Relaxed structures from a DFT study of P on S's site in free-standing monolayer MoS2 (2H) under 2% biaxial tension

They can include metastable forms and reference structures, such as a clean host or a free molecule. Learned potentials proposed many of the starting structures, and made any amorphous part.

A slab (Mo36PS71, charge +2, net moment 1 μB), relaxed in r2SCAN+rVV10:
108
Lattice="19.4144 0 0 -9.7072 16.8134 0 0 0 19" pbc="T T F"
S 0.001 1.868 7.987
S 3.25 1.854 7.972
S 6.477 1.864 7.965
S 9.707 1.867 7.962
S 12.939 1.865 7.962
S 16.167 1.854 7.97
S -1.612 4.688 7.97
S 1.613 4.688 7.971
S 4.85 4.667 7.966
S 8.089 4.669 7.962
S 11.326 4.669 7.961
S 14.565 4.668 7.964
S -3.235 7.478 7.962
S 0 7.48 7.967
S 3.236 7.478 7.963
S 6.471 7.471 7.961
S 9.708 7.472 7.96
S 12.944 7.472 7.961
S -4.853 10.275 7.962
S -1.618 10.277 7.962
S 1.618 10.277 7.961
S 4.854 10.275 7.961
S 8.09 10.276 7.961
S 11.326 10.276 7.962
S -6.466 13.074 7.964
S -3.234 13.076 7.964
S 0 13.077 7.962
S 3.234 13.076 7.961
S 6.467 13.074 7.962
S 9.708 13.081 7.965
S -8.071 15.874 7.972
S -4.847 15.875 7.969
S -1.616 15.878 7.964
S 1.616 15.878 7.962
S 4.848 15.875 7.967
S 8.072 15.874 7.97
Mo 9.708 -0.001 9.495
Mo 1.647 2.818 9.51
Mo 4.864 2.798 9.499
Mo 8.092 2.802 9.496
Mo 11.324 2.801 9.494
Mo 14.552 2.798 9.496
Mo 17.77 2.818 9.509
Mo -3.236 5.614 9.496
Mo 0 5.621 9.508
Mo 3.237 5.615 9.497
Mo 6.473 5.604 9.495
Mo 9.708 5.604 9.492
Mo 12.943 5.604 9.493
Mo -4.854 8.408 9.494
Mo -1.619 8.413 9.497
Mo 1.619 8.413 9.496
Mo 4.855 8.408 9.494
Mo 8.09 8.406 9.492
Mo 11.325 8.406 9.492
Mo -6.47 11.207 9.495
Mo -3.235 11.209 9.495
Mo 0 11.21 9.494
Mo 3.236 11.209 9.494
Mo 6.471 11.207 9.494
Mo 9.707 11.208 9.494
Mo -8.08 14.005 9.498
Mo -4.848 14.007 9.5
Mo -1.616 14.01 9.496
Mo 1.617 14.01 9.494
Mo 4.849 14.006 9.496
Mo 8.081 14.005 9.497
Mo -6.457 16.805 9.511
Mo -3.229 16.81 9.5
Mo 3.23 16.81 9.497
Mo 6.457 16.805 9.508
Mo 9.708 16.781 9.51
P 0 1.868 10.951
S 3.261 1.861 11.04
S 6.481 1.866 11.032
S 9.708 1.868 11.027
S 12.935 1.865 11.029
S 16.155 1.861 11.038
S -1.623 4.695 11.038
S 1.624 4.695 11.038
S 4.856 4.672 11.028
S 8.091 4.671 11.026
S 11.325 4.671 11.025
S 14.559 4.671 11.027
S -3.237 7.481 11.03
S 0 7.49 11.035
S 3.238 7.482 11.03
S 6.473 7.473 11.025
S 9.708 7.472 11.024
S 12.942 7.472 11.025
S -4.853 10.274 11.027
S -1.617 10.279 11.028
S 1.619 10.279 11.028
S 4.854 10.275 11.026
S 8.09 10.273 11.025
S 11.325 10.273 11.026
S -6.465 13.07 11.032
S -3.231 13.074 11.03
S 0.001 13.076 11.028
S 3.232 13.074 11.028
S 6.465 13.07 11.029
S 9.707 13.074 11.028
S -8.071 15.861 11.039
S -4.839 15.871 11.037
S -1.613 15.877 11.03
S 1.615 15.876 11.028
S 4.839 15.87 11.035
S 8.071 15.861 11.038

A slab (Mo36PS71, charge +1), relaxed in r2SCAN+rVV10:
108
Lattice="19.4144 0 0 -9.7072 16.8134 0 0 0 19" pbc="T T F"
S 0 1.868 7.969
S 3.246 1.853 7.974
S 6.479 1.863 7.966
S 9.708 1.865 7.962
S 12.937 1.863 7.968
S 16.169 1.852 7.976
S -1.609 4.687 7.976
S 1.61 4.687 7.975
S 4.853 4.67 7.966
S 8.091 4.67 7.961
S 11.325 4.67 7.962
S 14.563 4.669 7.967
S -3.234 7.481 7.968
S 0.001 7.485 7.971
S 3.235 7.481 7.967
S 6.472 7.473 7.962
S 9.708 7.473 7.961
S 12.944 7.473 7.962
S -4.85 10.276 7.962
S -1.616 10.281 7.964
S 1.617 10.281 7.964
S 4.852 10.276 7.963
S 8.089 10.275 7.962
S 11.326 10.275 7.962
S -6.463 13.073 7.967
S -3.229 13.075 7.963
S 0.001 13.077 7.964
S 3.231 13.075 7.965
S 6.464 13.073 7.968
S 9.707 13.078 7.966
S -8.071 15.878 7.974
S -4.842 15.873 7.969
S -1.612 15.875 7.963
S 1.614 15.875 7.964
S 4.843 15.873 7.971
S 8.071 15.878 7.976
Mo 1.623 2.805 9.504
Mo 4.862 2.797 9.496
Mo 8.095 2.802 9.496
Mo 11.321 2.802 9.497
Mo 14.554 2.797 9.498
Mo 17.793 2.805 9.504
Mo -3.234 5.614 9.498
Mo 0.001 5.626 9.51
Mo 3.236 5.614 9.497
Mo 6.471 5.604 9.495
Mo 9.708 5.605 9.495
Mo 12.944 5.604 9.496
Mo -4.855 8.411 9.497
Mo -1.618 8.417 9.502
Mo 1.619 8.417 9.502
Mo 4.856 8.411 9.498
Mo 8.09 8.407 9.495
Mo 11.326 8.407 9.495
Mo -6.468 11.205 9.497
Mo -3.233 11.21 9.499
Mo 0.001 11.213 9.501
Mo 3.234 11.21 9.5
Mo 6.469 11.205 9.498
Mo 9.708 11.21 9.496
Mo -8.08 14.007 9.496
Mo -4.844 14.005 9.5
Mo -1.614 14.009 9.5
Mo 1.615 14.009 9.501
Mo 4.845 14.005 9.502
Mo 8.081 14.007 9.498
Mo -6.452 16.802 9.509
Mo -3.225 16.809 9.5
Mo 0.001 16.811 9.499
Mo 3.226 16.809 9.502
Mo 6.453 16.802 9.511
Mo 9.708 16.808 9.504
P 0.001 1.868 11.02
S 3.251 1.862 11.031
S 6.481 1.866 11.03
S 9.708 1.868 11.033
S 12.934 1.866 11.032
S 16.165 1.863 11.033
S -1.619 4.685 11.032
S 1.621 4.685 11.032
S 4.855 4.67 11.028
S 8.091 4.671 11.03
S 11.325 4.671 11.03
S 14.56 4.671 11.029
S -3.238 7.481 11.032
S 0.001 7.495 11.039
S 3.239 7.481 11.032
S 6.474 7.472 11.03
S 9.708 7.473 11.029
S 12.942 7.473 11.03
S -4.853 10.275 11.034
S -1.618 10.282 11.037
S 1.619 10.282 11.037
S 4.854 10.275 11.034
S 8.091 10.273 11.031
S 11.325 10.274 11.03
S -6.464 13.07 11.031
S -3.229 13.073 11.036
S 0 13.077 11.036
S 3.23 13.073 11.037
S 6.466 13.07 11.032
S 9.708 13.076 11.028
S -8.076 15.869 11.031
S -4.834 15.868 11.037
S -1.611 15.876 11.036
S 1.611 15.876 11.037
S 4.835 15.868 11.039
S 8.078 15.869 11.032

A slab (Mo36PS71, charge +1, net moment 2 μB), relaxed in r2SCAN+rVV10:
108
Lattice="19.4144 0 0 -9.7072 16.8134 0 0 0 19" pbc="T T F"
S 0.001 1.868 7.98
S 3.249 1.854 7.967
S 6.476 1.864 7.963
S 9.707 1.867 7.962
S 12.939 1.864 7.961
S 16.167 1.854 7.965
S -1.612 4.688 7.964
S 1.613 4.687 7.966
S 4.85 4.667 7.964
S 8.088 4.669 7.962
S 11.326 4.669 7.961
S 14.565 4.668 7.962
S -3.235 7.478 7.961
S 0 7.479 7.965
S 3.236 7.477 7.962
S 6.47 7.471 7.962
S 9.707 7.472 7.961
S 12.944 7.472 7.961
S -4.853 10.275 7.962
S -1.618 10.276 7.963
S 1.618 10.277 7.962
S 4.853 10.274 7.961
S 8.09 10.275 7.961
S 11.326 10.276 7.962
S -6.466 13.074 7.962
S -3.234 13.076 7.964
S 0 13.077 7.962
S 3.234 13.076 7.962
S 6.467 13.074 7.96
S 9.708 13.081 7.963
S -8.07 15.874 7.966
S -4.847 15.875 7.967
S -1.616 15.878 7.964
S 1.616 15.878 7.962
S 4.848 15.875 7.964
S 8.072 15.875 7.965
Mo 9.708 -0.001 9.497
Mo 1.644 2.817 9.505
Mo 4.862 2.798 9.498
Mo 8.091 2.801 9.497
Mo 11.324 2.801 9.496
Mo 14.554 2.798 9.495
Mo 17.772 2.817 9.504
Mo -3.236 5.613 9.495
Mo 0 5.619 9.506
Mo 3.236 5.613 9.497
Mo 6.472 5.604 9.496
Mo 9.707 5.604 9.494
Mo 12.943 5.604 9.495
Mo -4.853 8.408 9.496
Mo -1.618 8.412 9.498
Mo 1.618 8.412 9.498
Mo 4.854 8.408 9.496
Mo 8.09 8.406 9.494
Mo 11.325 8.406 9.494
Mo -6.47 11.208 9.496
Mo -3.236 11.208 9.497
Mo 0 11.21 9.496
Mo 3.236 11.208 9.496
Mo 6.471 11.207 9.495
Mo 9.707 11.208 9.495
Mo -8.081 14.006 9.496
Mo -4.848 14.007 9.5
Mo -1.617 14.01 9.497
Mo 1.617 14.01 9.496
Mo 4.849 14.007 9.497
Mo 8.082 14.006 9.495
Mo -6.458 16.806 9.508
Mo -3.23 16.81 9.5
Mo 3.231 16.81 9.497
Mo 6.459 16.806 9.505
Mo 9.708 16.783 9.504
P -0.001 1.867 10.959
S 3.257 1.861 11.04
S 6.478 1.866 11.034
S 9.708 1.868 11.03
S 12.938 1.865 11.031
S 16.159 1.861 11.037
S -1.622 4.691 11.038
S 1.622 4.691 11.039
S 4.854 4.671 11.03
S 8.09 4.671 11.029
S 11.325 4.67 11.027
S 14.561 4.67 11.028
S -3.236 7.478 11.032
S 0 7.486 11.036
S 3.237 7.479 11.032
S 6.472 7.472 11.028
S 9.707 7.472 11.027
S 12.943 7.472 11.027
S -4.853 10.274 11.03
S -1.617 10.278 11.031
S 1.618 10.278 11.031
S 4.854 10.275 11.029
S 8.09 10.274 11.027
S 11.325 10.274 11.028
S -6.466 13.073 11.033
S -3.232 13.075 11.032
S 0.001 13.076 11.031
S 3.233 13.075 11.031
S 6.467 13.073 11.031
S 9.707 13.076 11.029
S -8.073 15.865 11.039
S -4.842 15.872 11.038
S -1.614 15.877 11.032
S 1.616 15.877 11.031
S 4.843 15.872 11.036
S 8.074 15.864 11.037

A slab (Mo36PS71, net moment 1 μB), relaxed in r2SCAN+rVV10:
108
Lattice="19.4144 0 0 -9.7072 16.8134 0 0 0 19" pbc="T T F"
S 0 1.868 7.967
S 3.247 1.853 7.969
S 6.479 1.863 7.963
S 9.709 1.866 7.962
S 12.938 1.863 7.965
S 16.169 1.853 7.971
S -1.609 4.687 7.97
S 1.61 4.687 7.97
S 4.851 4.669 7.963
S 8.09 4.67 7.96
S 11.326 4.67 7.96
S 14.564 4.669 7.964
S -3.234 7.479 7.965
S 0.001 7.484 7.968
S 3.235 7.48 7.964
S 6.471 7.473 7.96
S 9.708 7.473 7.959
S 12.944 7.473 7.96
S -4.851 10.275 7.962
S -1.616 10.279 7.963
S 1.618 10.279 7.963
S 4.852 10.276 7.962
S 8.089 10.275 7.96
S 11.326 10.275 7.96
S -6.464 13.073 7.963
S -3.23 13.075 7.963
S 0.001 13.077 7.963
S 3.232 13.075 7.964
S 6.464 13.074 7.964
S 9.707 13.08 7.963
S -8.07 15.877 7.968
S -4.843 15.873 7.966
S -1.613 15.876 7.963
S 1.615 15.876 7.963
S 4.844 15.873 7.968
S 8.07 15.877 7.97
Mo 1.627 2.807 9.502
Mo 4.862 2.797 9.496
Mo 8.093 2.801 9.497
Mo 11.323 2.801 9.498
Mo 14.555 2.797 9.498
Mo 17.789 2.806 9.504
Mo -3.234 5.613 9.498
Mo 0 5.624 9.509
Mo 3.235 5.612 9.497
Mo 6.471 5.604 9.495
Mo 9.708 5.605 9.495
Mo 12.944 5.604 9.496
Mo -4.854 8.409 9.497
Mo -1.618 8.415 9.502
Mo 1.619 8.416 9.501
Mo 4.855 8.409 9.497
Mo 8.09 8.406 9.495
Mo 11.325 8.407 9.495
Mo -6.469 11.206 9.497
Mo -3.233 11.209 9.499
Mo 0.001 11.212 9.501
Mo 3.235 11.21 9.5
Mo 6.47 11.206 9.497
Mo 9.708 11.21 9.495
Mo -8.081 14.007 9.496
Mo -4.845 14.006 9.5
Mo -1.615 14.009 9.5
Mo 1.616 14.009 9.501
Mo 4.847 14.006 9.501
Mo 8.082 14.007 9.497
Mo -6.454 16.803 9.507
Mo -3.227 16.809 9.5
Mo 0.001 16.811 9.499
Mo 3.228 16.809 9.502
Mo 6.455 16.803 9.509
Mo 9.708 16.803 9.502
P 0 1.867 11.013
S 3.251 1.862 11.034
S 6.479 1.866 11.033
S 9.708 1.868 11.035
S 12.937 1.866 11.035
S 16.166 1.862 11.037
S -1.619 4.685 11.036
S 1.62 4.685 11.036
S 4.854 4.67 11.03
S 8.09 4.671 11.031
S 11.325 4.672 11.032
S 14.561 4.671 11.031
S -3.237 7.479 11.035
S 0.001 7.491 11.041
S 3.239 7.479 11.034
S 6.473 7.472 11.031
S 9.708 7.473 11.03
S 12.942 7.473 11.032
S -4.853 10.275 11.034
S -1.618 10.28 11.038
S 1.619 10.28 11.038
S 4.854 10.274 11.035
S 8.091 10.274 11.031
S 11.325 10.274 11.031
S -6.466 13.072 11.033
S -3.231 13.074 11.037
S 0 13.077 11.038
S 3.231 13.074 11.038
S 6.467 13.071 11.034
S 9.708 13.077 11.03
S -8.077 15.87 11.034
S -4.837 15.87 11.039
S -1.613 15.877 11.037
S 1.613 15.876 11.038
S 4.838 15.87 11.041
S 8.078 15.87 11.035

A slab (Mo36PS71, charge +1), relaxed in HSE06:
108
Lattice="19.28 0 0 -9.64 16.697 0 0 0 19" pbc="T T F"
S 3.228 1.839 7.99
S 16.052 1.839 7.99
S 0 1.855 7.992
S 6.437 1.85 7.974
S 9.64 1.854 7.968
S 12.843 1.85 7.974
S 4.82 4.638 7.976
S 8.035 4.639 7.968
S 11.246 4.639 7.968
S 14.46 4.638 7.976
S -1.6 4.659 7.99
S 1.6 4.659 7.99
S -3.214 7.432 7.974
S 0 7.436 7.979
S 3.214 7.432 7.975
S 6.428 7.421 7.968
S 9.64 7.421 7.967
S 12.852 7.421 7.968
S -4.819 10.204 7.968
S -1.606 10.21 7.968
S 1.606 10.21 7.968
S 4.819 10.204 7.968
S 8.034 10.202 7.968
S 11.246 10.202 7.968
S -6.417 12.98 7.974
S -3.207 12.984 7.968
S 0 12.986 7.967
S 3.207 12.984 7.968
S 6.418 12.98 7.974
S 9.64 12.987 7.976
S -8.012 15.764 7.99
S -4.807 15.762 7.979
S -1.601 15.765 7.968
S 1.601 15.765 7.968
S 4.807 15.762 7.979
S 8.012 15.764 7.99
Mo 1.625 2.793 9.518
Mo 4.835 2.776 9.501
Mo 8.04 2.783 9.497
Mo 11.24 2.783 9.497
Mo 14.446 2.776 9.501
Mo 17.655 2.793 9.518
Mo -3.215 5.581 9.501
Mo 0 5.594 9.516
Mo 3.215 5.581 9.501
Mo 6.428 5.566 9.497
Mo 9.64 5.567 9.495
Mo 12.852 5.566 9.497
Mo 8.034 8.348 9.495
Mo 11.246 8.348 9.495
Mo -4.824 8.354 9.497
Mo -1.609 8.362 9.501
Mo 1.609 8.362 9.501
Mo 4.824 8.354 9.497
Mo -6.424 11.125 9.497
Mo -3.211 11.132 9.497
Mo 0 11.136 9.498
Mo 3.212 11.132 9.497
Mo 6.424 11.125 9.497
Mo 9.64 11.13 9.497
Mo -8.02 13.905 9.501
Mo -4.809 13.905 9.501
Mo -1.603 13.912 9.498
Mo 1.603 13.912 9.498
Mo 4.809 13.905 9.501
Mo 8.021 13.905 9.501
Mo -6.402 16.682 9.516
Mo -3.2 16.691 9.501
Mo 0 16.695 9.497
Mo 3.2 16.692 9.501
Mo 6.402 16.682 9.516
Mo 9.64 16.676 9.518
S 3.247 1.845 11.03
S 16.033 1.845 11.03
P 0 1.855 10.957
S 6.444 1.851 11.026
S 9.64 1.855 11.027
S 12.836 1.852 11.026
S 4.826 4.641 11.024
S 8.036 4.64 11.024
S 11.244 4.64 11.024
S 14.454 4.641 11.024
S -1.615 4.672 11.03
S 1.615 4.672 11.03
S -3.219 7.437 11.026
S 3.219 7.437 11.026
S 6.43 7.422 11.024
S 9.64 7.421 11.023
S 12.85 7.422 11.024
S 0 7.453 11.033
S -4.819 10.204 11.027
S -1.607 10.214 11.028
S 1.607 10.214 11.029
S 4.82 10.204 11.027
S 8.034 10.2 11.024
S 11.246 10.2 11.024
S -6.415 12.973 11.026
S -3.204 12.981 11.028
S 0 12.986 11.027
S 3.205 12.981 11.029
S 6.415 12.973 11.026
S 9.64 12.98 11.024
S -8.008 15.745 11.03
S 8.008 15.745 11.03
S -4.792 15.753 11.033
S -1.597 15.764 11.028
S 1.598 15.764 11.029
S 4.792 15.753 11.033

A slab (Mo36PS71, net moment 1 μB), relaxed in HSE06:
108
Lattice="19.28 0 0 -9.64 16.697 0 0 0 19" pbc="T T F"
S 3.229 1.84 7.974
S 16.051 1.841 7.972
S 0 1.855 7.985
S 6.433 1.851 7.972
S 9.639 1.853 7.969
S 12.846 1.851 7.969
S 4.819 4.637 7.972
S 8.033 4.637 7.969
S 11.246 4.638 7.968
S 14.461 4.637 7.971
S -1.602 4.659 7.972
S 1.602 4.658 7.973
S -3.214 7.428 7.97
S 0 7.43 7.973
S 3.214 7.428 7.97
S 6.427 7.42 7.968
S 9.64 7.42 7.968
S 12.853 7.421 7.968
S -4.819 10.204 7.969
S -1.607 10.207 7.969
S 1.606 10.207 7.969
S 4.819 10.204 7.968
S 8.033 10.203 7.968
S 11.247 10.203 7.968
S -6.42 12.982 7.971
S -3.21 12.985 7.97
S -0.001 12.986 7.97
S 3.209 12.985 7.969
S 6.42 12.982 7.969
S 9.64 12.988 7.971
S -8.013 15.763 7.974
S -4.812 15.764 7.975
S -1.604 15.767 7.971
S 1.603 15.767 7.969
S 4.811 15.764 7.973
S 8.013 15.762 7.972
Mo 1.632 2.797 9.502
Mo 4.829 2.777 9.498
Mo 8.036 2.782 9.498
Mo 11.243 2.782 9.497
Mo 14.45 2.778 9.496
Mo 17.648 2.797 9.501
Mo -3.214 5.576 9.496
Mo -0.001 5.583 9.506
Mo 3.214 5.576 9.497
Mo 6.427 5.566 9.497
Mo 9.64 5.566 9.496
Mo 12.852 5.566 9.496
Mo 8.033 8.348 9.496
Mo 11.246 8.348 9.496
Mo -4.821 8.351 9.497
Mo -1.608 8.356 9.499
Mo 1.608 8.356 9.499
Mo 4.821 8.351 9.497
Mo -6.425 11.128 9.498
Mo -3.212 11.132 9.499
Mo 0 11.133 9.498
Mo 3.212 11.132 9.498
Mo 6.424 11.128 9.496
Mo 9.64 11.13 9.496
Mo -8.024 13.908 9.498
Mo -4.813 13.909 9.501
Mo -1.605 13.912 9.499
Mo 1.604 13.913 9.498
Mo 4.813 13.909 9.498
Mo 8.024 13.908 9.496
Mo -6.412 16.688 9.508
Mo -3.206 16.693 9.501
Mo 0 16.695 9.499
Mo 3.206 16.693 9.499
Mo 6.412 16.688 9.506
Mo 9.64 16.668 9.502
S 3.235 1.849 11.031
S 16.045 1.848 11.029
P -0.001 1.855 10.952
S 6.435 1.853 11.028
S 9.64 1.855 11.027
S 12.845 1.853 11.026
S 4.822 4.639 11.024
S 8.034 4.639 11.025
S 11.246 4.639 11.024
S 14.458 4.639 11.022
S -1.612 4.659 11.029
S 1.611 4.66 11.03
S -3.216 7.428 11.026
S 0 7.437 11.03
S 3.216 7.429 11.026
S 6.428 7.421 11.024
S 9.64 7.421 11.023
S 12.852 7.421 11.024
S -4.82 10.203 11.027
S -1.607 10.208 11.028
S 1.607 10.208 11.028
S 4.82 10.204 11.026
S 8.033 10.202 11.024
S 11.246 10.202 11.024
S -6.421 12.98 11.027
S -3.209 12.983 11.029
S 0 12.986 11.028
S 3.209 12.984 11.027
S 6.42 12.98 11.026
S 9.639 12.984 11.023
S -8.018 15.754 11.03
S -4.806 15.761 11.032
S -1.602 15.766 11.029
S 1.603 15.766 11.028
S 4.806 15.761 11.029
S 8.016 15.754 11.029

A slab (Mo36PS71, charge -1), relaxed in r2SCAN+rVV10:
108
Lattice="19.4144 0 0 -9.7072 16.8134 0 0 0 19" pbc="T T F"
S 0.001 1.867 7.931
S 3.244 1.855 7.941
S 16.172 1.854 7.94
S -1.609 4.683 7.941
S 1.61 4.683 7.941
S 4.851 4.668 7.947
S 14.564 4.669 7.947
S 9.708 13.08 7.948
S -8.074 15.879 7.941
S 8.074 15.879 7.941
S 6.475 1.863 7.95
S 9.708 1.865 7.954
S 12.941 1.863 7.95
S 8.089 4.668 7.953
S 11.326 4.668 7.953
S -3.232 7.477 7.95
S 0.001 7.481 7.951
S 3.234 7.477 7.951
S 6.47 7.473 7.953
S 9.707 7.472 7.954
S 12.946 7.473 7.953
S -4.85 10.276 7.954
S -1.616 10.278 7.955
S 1.617 10.278 7.955
S 4.851 10.276 7.954
S 8.088 10.276 7.953
S 11.327 10.277 7.953
S -6.465 13.076 7.951
S -3.231 13.076 7.955
S 0 13.077 7.956
S 3.233 13.076 7.955
S 6.466 13.077 7.951
S -4.846 15.875 7.95
S -1.615 15.876 7.955
S 1.616 15.876 7.955
S 4.847 15.874 7.951
Mo 0.001 0.007 9.466
Mo -1.611 2.798 9.465
Mo 1.612 2.798 9.466
Mo 4.854 2.798 9.479
Mo 8.09 2.799 9.488
Mo 11.326 2.799 9.488
Mo 14.562 2.798 9.479
Mo -3.232 5.606 9.479
Mo 0 5.613 9.483
Mo 3.233 5.605 9.479
Mo 6.469 5.602 9.485
Mo 9.708 5.603 9.488
Mo 12.946 5.603 9.485
Mo -4.85 8.407 9.488
Mo -1.616 8.411 9.488
Mo 1.617 8.411 9.488
Mo 4.851 8.408 9.488
Mo 8.089 8.407 9.488
Mo 11.326 8.407 9.488
Mo -6.468 11.21 9.488
Mo -3.233 11.21 9.491
Mo 0.001 11.211 9.492
Mo 3.234 11.21 9.491
Mo 6.47 11.211 9.488
Mo 9.707 11.212 9.485
Mo -8.085 14.013 9.479
Mo -4.848 14.01 9.488
Mo -1.616 14.01 9.492
Mo 1.617 14.01 9.492
Mo 4.85 14.01 9.489
Mo 8.087 14.013 9.48
Mo -6.463 16.809 9.483
Mo -3.232 16.81 9.488
Mo 0.001 16.811 9.491
Mo 3.234 16.81 9.488
Mo 6.465 16.809 9.484
S 3.223 1.867 11.013
S 6.466 1.867 11.021
S 9.708 1.867 11.024
S 12.949 1.867 11.021
S 16.193 1.868 11.013
S -1.611 4.658 11.012
S 1.611 4.658 11.014
S 4.846 4.665 11.015
S 8.087 4.669 11.021
S 11.328 4.669 11.021
S 14.57 4.665 11.014
S -3.232 7.468 11.021
S 0 7.474 11.023
S 3.233 7.468 11.021
S 6.469 7.47 11.022
S 9.708 7.472 11.022
S 12.946 7.471 11.021
S -4.852 10.275 11.025
S -1.617 10.275 11.027
S 1.618 10.275 11.027
S 4.853 10.275 11.025
S 8.09 10.278 11.022
S 11.325 10.278 11.022
S -6.472 13.082 11.022
S -3.234 13.077 11.027
S 0.001 13.077 11.029
S 3.235 13.077 11.027
S 6.473 13.082 11.022
S 9.708 13.087 11.015
S -8.095 15.892 11.012
S -4.852 15.879 11.023
S -1.617 15.879 11.027
S 1.618 15.879 11.027
S 4.853 15.878 11.024
S 8.097 15.891 11.014
P 0 1.867 11.069

A slab (Mo36PS71, charge -1), relaxed in HSE06:
108
Lattice="19.28 0 0 -9.64 16.697 0 0 0 19" pbc="T T F"
S 3.222 1.841 7.948
S 16.059 1.841 7.946
S 0.001 1.854 7.937
S -1.598 4.652 7.946
S 1.599 4.651 7.948
S -8.017 15.769 7.948
S 8.018 15.769 7.947
S 6.429 1.851 7.958
S 9.64 1.853 7.959
S 12.852 1.851 7.955
S 4.817 4.636 7.955
S 8.032 4.635 7.959
S 11.247 4.636 7.958
S 14.463 4.637 7.954
S -3.211 7.425 7.956
S 0 7.428 7.956
S 3.211 7.424 7.956
S 6.425 7.421 7.958
S 9.64 7.421 7.959
S 12.856 7.422 7.958
S -4.818 10.205 7.96
S -1.606 10.206 7.959
S 1.606 10.206 7.958
S 4.818 10.204 7.959
S 8.032 10.205 7.958
S 11.249 10.206 7.959
S -6.421 12.987 7.958
S -3.211 12.986 7.96
S -0.001 12.986 7.959
S 3.211 12.986 7.958
S 6.423 12.987 7.956
S 9.641 12.99 7.955
S -4.814 15.766 7.958
S -1.605 15.767 7.96
S 1.604 15.767 7.958
S 4.814 15.766 7.955
Mo 0 0.005 9.463
Mo -1.602 2.78 9.462
Mo 1.603 2.78 9.464
Mo 4.82 2.779 9.48
Mo 8.034 2.78 9.486
Mo 11.247 2.78 9.485
Mo 14.461 2.779 9.477
Mo -3.21 5.567 9.477
Mo 0 5.573 9.482
Mo 3.21 5.566 9.479
Mo 6.424 5.564 9.484
Mo 9.64 5.564 9.485
Mo 12.856 5.564 9.483
Mo -4.817 8.349 9.485
Mo 4.818 8.349 9.485
Mo 8.032 8.349 9.485
Mo 11.248 8.349 9.485
Mo -1.605 8.352 9.485
Mo 1.606 8.352 9.485
Mo -6.424 11.133 9.487
Mo -3.212 11.132 9.488
Mo 0 11.133 9.487
Mo 3.212 11.132 9.486
Mo 6.425 11.133 9.485
Mo 9.64 11.134 9.484
Mo -8.03 13.916 9.48
Mo -4.816 13.913 9.488
Mo -1.605 13.913 9.488
Mo 1.605 13.913 9.487
Mo 4.816 13.913 9.484
Mo 8.031 13.916 9.478
Mo -6.42 16.693 9.484
Mo -3.21 16.694 9.487
Mo 0 16.695 9.487
Mo 3.211 16.694 9.484
Mo 6.42 16.693 9.481
S 3.198 1.856 11.006
S 6.423 1.854 11.013
S 9.641 1.854 11.014
S 12.859 1.854 11.01
S 16.082 1.856 11.003
S -1.6 4.624 11.004
S 1.599 4.625 11.005
S 4.813 4.634 11.007
S 8.031 4.637 11.012
S 11.249 4.636 11.011
S 14.468 4.633 11.005
S -3.21 7.417 11.011
S 0 7.422 11.013
S 3.21 7.418 11.011
S 6.424 7.42 11.012
S 9.64 7.421 11.012
S 12.856 7.419 11.011
S -4.819 10.203 11.014
S -1.606 10.204 11.015
S 1.607 10.204 11.015
S 4.819 10.204 11.013
S 8.033 10.207 11.012
S 11.247 10.206 11.012
S -6.428 12.991 11.013
S -3.212 12.986 11.017
S 0.001 12.986 11.016
S 3.213 12.986 11.014
S 6.428 12.991 11.011
S 9.64 12.996 11.007
S -8.042 15.783 11.005
S -4.818 15.769 11.015
S -1.605 15.769 11.016
S 1.607 15.768 11.014
S 4.819 15.769 11.012
S 8.04 15.783 11.004
P 0 1.855 11.063
